Compound, Symmetry, Case, Functional, Remark, Result
diamond cubic silicon, Fd-3m, "pair made of substitutional carbon and substitutional sulfur, net spin moment: 1 μB for charge +1, 0 μB for charge 0", HSE06, "such barriers missed their lab check, and real ones can be far lower", "ΔE_b for electron capture, q = +1 (classical, from potential energy curves along the configuration coordinate) 1.17 eV; activation barrier for capture of an electron at charge +1, Marcus model 0.83 eV; Marcus barrier for valence-band hole capture by the 0 charge state 0.21 eV"
amorphous In-Ga-Zn-O (In:Ga:Zn = 3:2:1), -, "O atom (bonded to 2 In, 1 Ga and 1 Zn at 2.07 to 2.16 Å), quenched, defect-free, sample ID 3", r²SCAN with semicore states, such values missed their lab check; a learned potential made the glass, C_Q(¹⁷O) 2.59 MHz
tetragonal (P42/nmc) ZrO2 with Al on 12.5% of the cation sites and compensating vacancies on 3.12% of the O sites, -, "clamped to the polar phase's (001) plane at +2% biaxial strain, in its own lowest orientation, one quasi-random Zr28Al4O62 cell", HSE06 on r²SCAN+rVV10 geometries, "not checked against measurements; the tetragonal cell is distorted, and is tetragonal only on average", theoretical energy band gap (counting any defect levels) 5.33 eV
unfunctionalized (10-10) face of ZnO in the wurtzite structure, -, "C atom (in C2H3O2; bonded to 3 H and C) of reacted acetic acid (split into C2H3O2 (on Zn) and H (on O)), θ = 0.75 nm⁻²", HSE06 ΔSCF on r²SCAN+rVV10 geometries, not checked against measurements; other products may be lower, C 1s binding energy minus that of C bonded to 3 H and C in gaseous AcOH -1.16 eV
amorphous In-Ga-Zn oxide (In:Ga:Zn = 1:2:1), -, "In atom (with a share of the trapped electrons; neighbours O at 2.20, 2.31, 2.38 and 2.39 Å; nearest metal Zn at 2.74 Å; 3.99 Å from the defect) at interstitial H (charge -1; as a hydroxyl; nearest metals Zn at 2.5 Å, Ga at 2.5 Å, Ga at 2.6 Å, Zn at 2.9 Å and Ga at 3.1 Å)", r²SCAN, "not checked against measurements; a learned potential made the glass; it may ionize in a larger cell; metals trap two of the electrons, and in HSE06 such forms are almost never as stable as charge +1; includes a lasting rearrangement of the glass; without the cell's charged background, about 0.2 eV higher per unit of positive charge; with the core hole its sign may differ", "In 1s binding energy shift in the initial-state approximation, relative to the In mean in the pristine film 0.00 eV; change in the atom's initial-state In 1s binding energy on introducing the defect -0.16 eV"
titanium disilicide, Cmcm, "bound B–vacancy pair, with the vacancy on the Ti site,, B coordination: 3 Si + 3 Ti, off-lattice host Si", RPBE on rescaled r²SCAN geometries, not checked against measurements, "E_b of interstitial B to the vacancy (no ZPE, E_b > 0 for attraction) 0.81 eV; energy released when the vacancy captures an interstitial B atom (positive if exothermic, with r²SCAN zero-point correction) 0.85 eV"
"PtSSe(Se-Pt-S)/PtS2 on sliding AbC AcB → AbC BaC, PtSSe on top and its atoms listed from the bottom", -, "stacking sequence read from the bottom up, capital letters denote anions, lattice-matched by strain", HSE06-D3(BJ) on r²SCAN+rVV10 geometries, not checked against measurements, "change in the vacuum-to-vacuum electric potential difference, top minus bottom -176.7 mV; reversible 2D polarisation P_⊥ (half the absolute change in perpendicular dipole moment per unit area) 0.782 pC/m"
tetragonal PbZr0.5Ti0.5O3(001) thin film (space group P4mm) with vanadium (001) top and bottom electrodes shorted together, -, "17 cation planes thick, ending in (Zr,Ti)O2, ordered alloy, bcc V strained to fit the film, abrupt single-domain model", HSE06 band edges on the r²SCAN+rVV10 line-up, "this method missed its lab check; the electrode is strained by up to 5.3%; carriers spilled into the film in r2SCAN+rVV10, so barriers and fields reflect a pinned band edge, not the interface; electrons in the film probably pin an interface's barrier", electron SBH at the interface on the tail side of the polarization vector 0.35 eV; electron Schottky barrier height with polarization pointing toward the interface 0.10 eV; p-type Schottky barrier with polarisation pointing away from the interface 3.17 eV; Φ_p (P pointing toward the interface) 3.42 eV
"amorphous HfO2 with 6.7 OH per nm², then modified (OH replaced by Cl: 5.0 per nm²)", -, "recoil ejection of HfCl from the surface, kick along the outward normal to the group HfCl as a whole, which has 3 Hf-O and 2 Hf-Cl bonds to the surface and whose Hf lies 2.36 Å below the highest atom, 1.19 nm² cell at 0 K, one trajectory after a recoil of 13.25 eV, the departing fragment being the kicked atoms with any ligands that hung on them, less any that have broken away", r²SCAN molecular dynamics, "may be off, as the trajectory didn't conserve energy well; a learned potential made the glass", magnetic moment within the departing fragment's atomic spheres at 14.8 fs 0.00 Bohr magnetons; magnetic moment within the departing fragment's atomic spheres at 32.8 fs 0.00 Bohr magnetons; magnetic moment within the departing fragment's atomic spheres at 52.3 fs 0.00 Bohr magnetons; magnetic moment within the departing fragment's atomic spheres at 79.23 fs 0.00 Bohr magnetons; magnetic moment within the departing fragment's atomic spheres at 115.23 fs 0.00 Bohr magnetons; magnetic moment within the departing fragment's atomic spheres at 154.23 fs 0.00 Bohr magnetons
a-Ga-Zn-O (cation ratio Ga:Zn = 5:1), -, "O atom (bonded to 1 Ga and 2 Zn; 3.83 Å from the defect) at an O vacancy with two H 2.7 and 4.2 Å away (charge +2; as one H on metal and a hydroxyl; the missing O was bonded to 3 Ga; the metals nearest to the vacant site are Ga at 2.0 Å, Ga at 2.1 Å, Ga at 2.4 Å, Ga at 2.8 Å and Ga at 3.4 Å)", r²SCAN, "not checked against measurements; a learned potential made the glass; without the cell's charged background, about 0.2 eV higher per unit of positive charge; with the core hole its sign may differ", "O 1s binding energy shift in the initial-state approximation, relative to the O mean in the pristine film -0.55 eV; change in the atom's initial-state O 1s binding energy on introducing the defect -0.13 eV"
β-ZrF4(100) with one added ZrF4 unit, -, "reaction Zr* + 4 F* + 4 CH3OH(g) → Zr(OCH3)4(g) + 4 HF(g) at the added Zr atom (originally bonded to 6 F), 1.54 nm² cell", ωB97M-V//r²SCAN+rVV10, r2SCAN+rVV10 missed its lab check on which materials etch, energy of the overall reaction per atom removed 3.89 eV
clean Si0.5Ge0.5(100)-p(2×2) with buckled dimers, -, "C atom (in CH3; bonded to 3 H, and to Ge of the surface) of reacted InMe3 (split into CH3In (on Ge and Si), CH3 (on Ge) and CH3 (on Si)), θ = 0.82 nm⁻²", HSE06 ΔSCF on r²SCAN+rVV10 geometries, "its lab check passed, but had no case like this; one random arrangement of the alloy; other products may be lower", "C 1s BE (vs. E_vac of the adsorbate-free surface, one-point calibration to experiment) 289.02 eV"
cubic cadmium telluride, -, cadmium-site niobium, DD-RSH-CAM, -, "shortest Nb–Te bond length, q = +2 2.68 Å; Δr(Nb) from the lattice site, q = +2 0.06 Å; shortest Nb–Te bond length, q = +1 2.73 Å; Δr(Nb) from the lattice site, q = +1 0.07 Å; shortest Nb–Te bond length, q = 0 2.79 Å; Δr(Nb) from the lattice site, q = 0 0.16 Å"
β-silicon nitride, P63/m, "pair made of nitrogen-site oxygen and the hydrogen interstitial, N site with 3 Si ligands, mean bond length 1.74 Å, net spin moment 0 μB when the charge is -2 and 1 μB when it is -3, metastable geometry at charge -2", DD-r²SCAN, it has rearranged away from the named sites; one charge is never the lowest (negative U); the pair isn't bound at some charges; such values missed their lab check, "vertical optical ionization energy, electron to the conduction band, initial charge state -3 2.18 eV; vertical PL energy, valence band hole captured by the defect at q = -3 4.77 eV"
"borophosphosilicate glass (Si28B6P4O75, B:P:Si = 3:2:14)", -, "reaction P-O + CH3OH → P-OCH3 + H-O of one molecule with one P-O bond, one representative bond, r = 1.57 Å, attacked atom P (neighbors O ×4), leaving atom O (neighbors P ×1, Si ×1, bond angle 123°)", r²SCAN+rVV10, this method missed its lab check on reaction energies; the glass is a bond-switching model, ΔE_r with respect to the isolated gas molecule and the empty glass host (exothermic if < 0) -0.08 eV
Al(dmap) adsorbed on Al-terminated NiAl(100), -, dmap: 1-dimethylamino-2-propoxide, rev-vdW-DF2, -, sum of net atomic Bader charges over the adsorbate -0.36 e; ΔΦ (after minus before adsorption) at one adsorbate per 1.0 nm² -1.76 eV; highest-frequency harmonic mode of the adsorbate 3037 cm^-1